Computed values

(0001)-oriented ordered Ga0.5Al1.5O3 surface (space group R3) by r2SCAN meta-GGA => γ_surf 1.57 J m-2
C–Si center in Al18Ga18N36 by HSE06 configuration-coordinate curves (equal parabolas), with PBE+U band edges corrected to HSE06 => hole-capture barrier energy 0.00954 eV
PrZrGe (space group I4/mmm) by r2SCAN meta-GGA (remark: 4f moments left out) => maximum local magnetic moment 0.55 Bohr magnetons, magnetic polarization J 0.24 T, absolute value of the spin polarization at E_F 15 %, ferromagnetic stabilization energy relative to the lowest competing magnetic order 17 meV per magnetic atom
monazite-type bismuth orthophosphate by r2SCAN meta-GGA => self-trapping energy E_ST of a hole 0.68 eV, ε_STH − ε_VBM 2.01 eV
ThCu2 (space group P6/mmm) by DFT (PBE) => magnetic moment 0.00 μ_B/atom
ZrCuSn (space group Pnma) by r2SCAN meta-GGA => density 8.12 g cm⁻³, ΔE vs. competing phases -28 meV/atom, cohesive energy of the solid 4.70 eV per atom, DOS at E_F 0.40 per eV per atom
LiCo(CO3)2 (space group R-3) by r2SCAN meta-GGA => theoretical energy gap 2.19 eV
ScAlO3 (scandium orthoaluminate) (space group R3m) by r2SCAN meta-GGA => magnetic moment 0.00 μ_B/atom
Ba4AuGaSn2 (space group Amm2) by r²SCAN+rVV10 => density 5.96 g cm⁻³, ΔE vs. competing phases 98 meV/atom, cohesive energy of the solid 3.53 eV per atom, DOS at E_F 0.74 per eV per atom
SrAl2S4 (strontium thioaluminate) (space group C222) by r²SCAN+rVV10 => mean atomic volume 23.4 Å³/atom
antiperovskite Ca3PbO by r2SCAN meta-GGA => magnetic moment 0.00 μ_B/atom
La2Ru2Ge2N (space group P-4m2), ISPIN = 1 by r2SCAN meta-GGA => E_f -0.74 eV per atom
Li2NiO2 (space group P-3m1) by r2SCAN meta-GGA => E_f -1.65 eV per atom
(10-13)-oriented BaY2Ga6 surface (space group P6/mmm) by DFT (PBE) => γ_surf 0.80 J m-2
CuNbMoS4 (space group Pm) by r²SCAN, for its lowest face => surface energy γ 0.55 J m-2
(100)-oriented ThIrSi3 surface (space group I4mm) by r²SCAN+rVV10 => γ_surf 1.62 J m-2